Simulation summary

Calculations on an ordered monolayer of the carboxylic acid C7H5F9O2 (R-COOH → RCOO* + ½ H2, R = 1H,1H,2H,2H-perfluorohexyl) on pristine (111) facet of Ir (1-molecule cell, 2.24 molecules/nm²) with BEEF-vdW on rev-vdW-DF2 geometries (remark: not checked against measurements; a thicker slab probably binds a little more strongly) yield a SAM formation energy per molecule vs the unfunctionalized surface and gas-phase precursor (negative if exothermic) of -0.86 eV.
Calculations on an ordered monolayer of the thiol C11H25NS (R-SH → RS* + H*, R = 11-aminoundecyl, H* on a surface anion) on adsorbate-free wurtzite-structure ZnO(10-10) (1-molecule cell, 2.98 molecules/nm²) with rev-vdW-DF2 (remark: not checked against measurements) yield a SAM formation energy per molecule vs the unfunctionalized surface and gas-phase precursor (negative if exothermic) of -2.83 eV and a reaction energy per unit area relative to the uncoated surface and gas-phase molecules (negative = favorable) of -8.4 eV/nm².
Calculations on an ordered monolayer of the carboxylic acid C13H23F3O2 (R-COOH → RCOO* + H*, R = 12,12,12-trifluorododecyl, H* on a surface anion) on clean rutile TiO₂(110) slab (2-molecule cell, 3.49 molecules/nm²) with rev-vdW-DF2 (remark: not checked against measurements; sensitive to the slab's thickness) yield a SAM formation energy per molecule vs the unfunctionalized surface and gas-phase precursor (negative if exothermic) of -2.52 eV and a reaction energy per unit area relative to the uncoated surface and gas-phase molecules (negative = favorable) of -8.8 eV/nm².
With BEEF-vdW on rev-vdW-DF2 geometries, we obtain for an ordered monolayer of the carboxylic acid C12H24O2 (R-COOH → RCOO* + H*, R = undecyl, H* on a surface anion) on clean GaN(10-10) (2-molecule cell, 4.06 molecules/nm²) (remark: not checked against measurements) a SAM formation energy per molecule vs the unfunctionalized surface and gas-phase precursor (negative if exothermic) of -3.58 eV.
Calculations on an ordered monolayer of the carboxylic acid C8H8O2 (R-COOH → RCOO* + H*, R = benzyl, H* on a surface anion) on bare monoclinic ZrO2(-111) (2.25 molecules per nm², 1 per cell) with rev-vdW-DF2 (remark: not checked against measurements) yield a SAM formation energy per molecule vs the unfunctionalized surface and gas-phase precursor (negative if exothermic) of -2.92 eV and a reaction energy per unit area relative to the uncoated surface and gas-phase molecules (negative = favorable) of -6.6 eV/nm².
With BEEF-vdW on rev-vdW-DF2 geometries, we obtain for an ordered monolayer of the alcohol C18H38O (R-OH → RO* + H*, R = octadecyl, H* on a surface anion) on clean rutile SnO₂(110) slab (2-molecule cell, 3.11 molecules/nm²) (remark: not checked against measurements; sensitive to the slab's thickness) a SAM formation energy per molecule vs the unfunctionalized surface and gas-phase precursor (negative if exothermic) of -2.39 eV.
With optB88-vdW on rev-vdW-DF2 geometries, we obtain for an ordered monolayer of the amine C8H19N (R-NH2 → RNH2*, R = octyl) on bare AlN(10-10) (4.32 molecules per nm², 2 per cell) (remark: not checked against measurements; protons moved, so the layer isn't quite the equation's product) a SAM formation energy per molecule vs the unfunctionalized surface and gas-phase precursor (negative if exothermic) of -3.34 eV.
Calculations on an ordered monolayer of C6H6O (R-OH → RO* + ½ H2, R = phenyl) on pristine (111) facet of Ag (2-molecule cell, 4.63 molecules/nm²) with BEEF-vdW on rev-vdW-DF2 geometries (remark: not checked against measurements) yield a SAM formation energy per molecule vs the unfunctionalized surface and gas-phase precursor (negative if exothermic) of 0.08 eV and a substrate work function before coating of 4.65 eV.
With optB88-vdW on rev-vdW-DF2 geometries, we obtain for an ordered monolayer of the amine C8H19N (R-NH2 → RNH2*, R = octyl) on pristine (111) facet of Al (2-molecule cell, 4.15 molecules/nm²) (remark: not checked against measurements; a thicker slab binds a little more weakly) a SAM formation energy per molecule vs the unfunctionalized surface and gas-phase precursor (negative if exothermic) of -1.52 eV.
Calculations on an ordered monolayer of the alkene C8H8 (C-H* + R-CH=CH2 → C-CH2CH2R*, R = phenyl) on diamond(111) with complete H termination of the top C atoms, one H each (1-molecule cell, 3.65 molecules/nm²) with BEEF-vdW on rev-vdW-DF2 geometries (remark: not checked against measurements) yield a SAM formation energy per molecule vs the unfunctionalized surface and gas-phase precursor (negative if exothermic) of -0.09 eV.
Calculations on an ordered monolayer of the amine C12H27N (R-NH2 → RNH2*, R = dodecyl) on pristine (0001) facet of Re (1-molecule cell, 5.08 molecules/nm²) with r2SCAN+rVV10 on rev-vdW-DF2 geometries (remark: not checked against measurements) yield a SAM formation energy per molecule vs the unfunctionalized surface and gas-phase precursor (negative if exothermic) of -1.89 eV and a substrate work function before coating of 5.17 eV.
Calculations on an ordered monolayer of the amine C4H11N (R-NH2 → RNH2*, R = butyl) on bare θ-TaN(0001), ending in Ta (3.84 molecules per nm², 2 per cell) with optB88-vdW on rev-vdW-DF2 geometries (remark: not checked against measurements; the uncoated surface has a lower, rebuilt form) yield a SAM formation energy per molecule vs the unfunctionalized surface and gas-phase precursor (negative if exothermic) of -1.50 eV.
Calculations on an ordered monolayer of the alcohol C10H5F17O (R-OH → RO* + ½ H2, R = 1H,1H,2H,2H-perfluorodecyl) on pristine (111) facet of Rh (1-molecule cell, 2.3 molecules/nm²) with optB88-vdW on rev-vdW-DF2 geometries (remark: not checked against measurements) yield a SAM formation energy per molecule vs the unfunctionalized surface and gas-phase precursor (negative if exothermic) of -1.31 eV.
Calculations on an ordered monolayer of the aminosilane C10H17NSi (O-H* + R-SiMe2(NMe2) → O-SiMe2R* + HNMe2, R = phenyl) on 4H-SiC(0001), with one OH on each top Si atom (1-molecule cell, 2.44 molecules/nm²) with BEEF-vdW on rev-vdW-DF2 geometries (remark: not checked against measurements; on the hexagonally stacked one of this polytype's two terraces) yield a SAM formation energy per molecule vs the unfunctionalized surface and gas-phase precursor (negative if exothermic) of 0.32 eV.
Calculations on an ordered monolayer of the carboxylic acid C13H26O2 (R-COOH → RCOO* + H*, R = dodecyl, H* on a surface anion) on clean h-La₂O₃(0001) surface (2-molecule cell, 2.99 molecules/nm²) with rev-vdW-DF2 (remark: not checked against measurements; includes a rearrangement of the surface) yield a SAM formation energy per molecule vs the unfunctionalized surface and gas-phase precursor (negative if exothermic) of -2.73 eV and a reaction energy per unit area relative to the uncoated surface and gas-phase molecules (negative = favorable) of -8.2 eV/nm².
With rev-vdW-DF2, we obtain for an ordered monolayer of C6H6O (R-OH → RO* + ½ H2, R = phenyl) on bare Pt(111) (4.28 molecules per nm², 2 per cell) (remark: not checked against measurements) a SAM formation energy per molecule vs the unfunctionalized surface and gas-phase precursor (negative if exothermic) of -0.12 eV, a reaction energy per unit area relative to the uncoated surface and gas-phase molecules (negative = favorable) of -0.5 eV/nm² and a substrate work function before coating of 5.99 eV.
Calculations on an ordered monolayer of the phosphonic acid C7H9O3P (R-PO(OH)2 → RPO3H* + ½ H2, R = benzyl) on pristine (111) facet of Au (2-molecule cell, 4.58 molecules/nm²) with rev-vdW-DF2 (remark: not checked against measurements; without the herringbone reconstruction) yield a SAM formation energy per molecule vs the unfunctionalized surface and gas-phase precursor (negative if exothermic) of -0.74 eV, a reaction energy per unit area relative to the uncoated surface and gas-phase molecules (negative = favorable) of -3.4 eV/nm² and a substrate work function before coating of 5.48 eV.
With rev-vdW-DF2, we obtain for an ordered monolayer of the thiol C12H23F3S (R-SH → RS* + ½ H2, R = 12,12,12-trifluorododecyl) on bare Ni(111) (3.21 molecules per nm², 1 per cell) (remark: not checked against measurements) a SAM formation energy per molecule vs the unfunctionalized surface and gas-phase precursor (negative if exothermic) of -2.70 eV, a reaction energy per unit area relative to the uncoated surface and gas-phase molecules (negative = favorable) of -8.7 eV/nm² and a substrate work function before coating of 5.38 eV.
With optB88-vdW on rev-vdW-DF2 geometries, we obtain for an ordered monolayer of the phosphonic acid C4H11O3P (R-PO(OH)2 → RPO3H* + ½ H2, R = butyl) on pristine (110) facet of Nb (1-molecule cell, 4.34 molecules/nm²) (remark: not checked against measurements) a SAM formation energy per molecule vs the unfunctionalized surface and gas-phase precursor (negative if exothermic) of -3.58 eV.